1. ordered Al0.75Ga1.25NP (P1, #1): r2SCAN0 calculated band gap 2.10 eV
2. KBH4 (P42/nmc), (001) surface, 13.0 Å film: HSE06 calculated band gap 6.93 eV
3. SrBiO3(11-20) surface (R-3, #148), t_film = 12.2 Å: r2SCAN+D3(BJ)-ATM calculated band gap 1.38 eV
4. W2RuNi, (100) slab, approximately 8 Å in thickness, {110}-oriented in the parent tetragonal frame, iridium in place of the outermost nickel: BLYP calculated band gap 0.00 eV
5. NbRh, (101) film, about 11 Å thick, with V for the outermost Nb: PBEsol calculated band gap 0.00 eV
6. silver gallium telluride (AgGaTe2) (R3m, #160), (11-20) surface, t_film = 4.4 Å: HISS+SOC calculated band gap 2.70 eV; vs expt.: bulk AgGaTe2 (chalcopyrite, I-42d): band gap = 1.31 eV (300 K, direct)
7. LiMnCl3 (R-3, #148): DD-RSH-CAM calculated band gap 7.63 eV
8. Cs5F4Cl (C2/m): HSE06 calculated band gap 6.46 eV